Computed values

r2SCAN+rVV10 with independent particles and HSE06's gap, at 589 nm gives NaBe2(BO3)F2 (Cc) (gap: HSE06, wavelength: 589, thickness: 500) a refractive index at 589 nm (for photon energies below the direct gap) of 1.38 and an optical birefringence at λ = 589 nm (provided ħω is below the direct bandgap) of 0.040.
r2SCAN with independent particles and HSE06's gap, at 589 nm gives Na4ZnPBr3 (P63/mmc) (gap: HSE06, wavelength: 589, thickness: 500) a refractive index at 589 nm (for photon energies below the direct gap) of 2.22 and an optical birefringence at λ = 589 nm (provided ħω is below the direct bandgap) of 0.454.
r2SCAN with independent particles and HSE06's gap, at 589 nm predicts that TlLaSe4 (P4/n) (gap: HSE06, wavelength: 589, thickness: 500) has a refractive index at 589 nm (for photon energies below the direct gap) of 3.27 and an optical birefringence at λ = 589 nm (provided ħω is below the direct bandgap) of 0.445.
r2SCAN+rVV10 with independent particles and HSE06's gap, at 589 nm predicts that Li11Ta3O9F4 (Cm) has a refractive index at 589 nm (for photon energies below the direct gap) of 2.07.
r2SCAN+rVV10 with independent particles and HSE06's gap, at 589 nm predicts that Cs2LiAlCl6 (Fm-3m) (gap: HSE06, wavelength: 589, thickness: 500) has a refractive index at 589 nm (for photon energies below the direct gap) of 1.77 and an optical birefringence at λ = 589 nm (provided ħω is below the direct bandgap) of 0.000.
r2SCAN with independent particles and HSE06's gap, at 589 nm gives delafossite CuGaO2 (gap: HSE06, wavelength: 589, thickness: 500) a refractive index at 589 nm (for photon energies below the direct gap) of 2.21 and an optical birefringence at λ = 589 nm (provided ħω is below the direct bandgap) of 0.274.
r2SCAN with independent particles and HSE06's gap, at 589 nm predicts that Na7Sn2I11 (C2/m) (gap: HSE06, wavelength: 589, thickness: 500) has a refractive index at 589 nm (for photon energies below the direct gap) of 2.56 and an optical birefringence at λ = 589 nm (provided ħω is below the direct bandgap) of 1.088.
r2SCAN with independent particles and G0W0's gap, at 589 nm gives K4TaSe4F (P-43m) (gap: G0W0, wavelength: 589, thickness: 500) a refractive index at 589 nm (for photon energies below the direct gap) of 1.91 and an optical birefringence at λ = 589 nm (provided ħω is below the direct bandgap) of 0.000.
r2SCAN with independent particles and HSE06's gap, at 589 nm predicts that Rb4ZrTe3Se (Pnma) (gap: HSE06, wavelength: 589, thickness: 500) has a refractive index at 589 nm (for photon energies below the direct gap) of 2.22 and an optical birefringence at λ = 589 nm (provided ħω is below the direct bandgap) of 0.080.
r2SCAN+rVV10 with independent particles and HSE06's gap, at 589 nm predicts that Bi4O7 (P-1) (gap: HSE06, wavelength: 589, thickness: 500) has a refractive index at 589 nm (for photon energies below the direct gap) of 2.60 and an optical birefringence at λ = 589 nm (provided ħω is below the direct bandgap) of 0.105.
r2SCAN with independent particles and HSE06's gap, at 589 nm gives AgNbMoO6 (P-421m) (gap: HSE06, wavelength: 589, thickness: 500) a refractive index at 589 nm (for photon energies below the direct gap) of 2.53 and an optical birefringence at λ = 589 nm (provided ħω is below the direct bandgap) of 0.088.
r2SCAN+rVV10 with independent particles and HSE06's gap, at 589 nm predicts that CsScO2 (Pna21) (gap: HSE06, wavelength: 589, thickness: 500) has a refractive index at 589 nm (for photon energies below the direct gap) of 1.83 and an optical birefringence at λ = 589 nm (provided ħω is below the direct bandgap) of 0.004.
r2SCAN with independent particles and HSE06's gap, at 589 nm gives β-B2O3 (Cmc21) (gap: HSE06, wavelength: 589, thickness: 500) a refractive index at 589 nm (for photon energies below the direct gap) of 1.67 and an optical birefringence at λ = 589 nm (provided ħω is below the direct bandgap) of 0.020.
r2SCAN+rVV10 with independent particles and HSE06's gap, at 589 nm gives columbite MgNb2O6 (gap: HSE06, wavelength: 589, thickness: 500) a refractive index at 589 nm (for photon energies below the direct gap) of 2.21 and an optical birefringence at λ = 589 nm (provided ħω is below the direct bandgap) of 0.112.
r2SCAN with independent particles and HSE06's gap, at 589 nm gives Na12Ti2SiS12 (P-421c) (gap: HSE06, wavelength: 589, thickness: 500) a refractive index at 589 nm (for photon energies below the direct gap) of 2.13 and an optical birefringence at λ = 589 nm (provided ħω is below the direct bandgap) of 0.052.
r2SCAN with independent particles and HSE06's gap, at 589 nm gives Cs2NaGaP2 (Ibam) (gap: HSE06, wavelength: 589, thickness: 500) a refractive index at 589 nm (for photon energies below the direct gap) of 2.84 and an optical birefringence at λ = 589 nm (provided ħω is below the direct bandgap) of 0.271.